First-principles data

Formula & Symmetry & System & Functional & Result \\
\hline
Pd4CuGaAs & P4/mmm & point defect He_i^{×}, 28-site supercell & PBEsol+DMFT & largest screened d-shell local moment in the paramagnetic phase 0.015 Bohr magnetons; largest instantaneous d-shell magnetic moment 0.736 Bohr magnetons \\
V2Mn3Al & P4/mmm & (101) slab, 8.2 Å slab & PBEsol+DMFT & largest screened d-shell local moment in the paramagnetic phase 3.650 Bohr magnetons; largest instantaneous d-shell magnetic moment 3.768 Bohr magnetons \\
Mg6CrNiO8 & P4/mmm & neutral Mg vacancy (site 2 of 3), 32-atom cell & PBEsol+DMFT & largest screened d-shell local moment in the paramagnetic phase 2.964 Bohr magnetons; largest instantaneous d-shell magnetic moment 3.094 Bohr magnetons \\
Ru5Co7 & P-6m2 & Fe substituting for Co (site 2 of 4), 14.3% Fe & PBEsol+DMFT & largest screened d-shell local moment in the paramagnetic phase 1.735 Bohr magnetons; largest instantaneous d-shell magnetic moment 2.388 Bohr magnetons \\
LiCu3MnSe4 & P-43m & - & PBEsol+DMFT & largest screened d-shell local moment in the paramagnetic phase 3.731 Bohr magnetons; largest instantaneous d-shell magnetic moment 3.888 Bohr magnetons \\
Heusler TiCu2Al & - & - & PBEsol+DMFT & largest screened d-shell local moment in the paramagnetic phase 0.132 Bohr magnetons; largest instantaneous d-shell magnetic moment 1.661 Bohr magnetons; mass enhancement m*/m 1.150 \\
Fe7Co5Ni2 & P4/mmm & point defect Al_Co (site 2 of 3), with 20% aluminum & PBEsol+DMFT & largest screened d-shell local moment in the paramagnetic phase 2.627 Bohr magnetons; largest instantaneous d-shell magnetic moment 2.810 Bohr magnetons \\
RhAg2F8 & C2/m & (100) slab, 9.6 Å slab & PBEsol+DMFT & largest screened d-shell local moment in the paramagnetic phase 0.899 Bohr magnetons; largest instantaneous d-shell magnetic moment 1.423 Bohr magnetons; mass enhancement m*/m 1.373 \\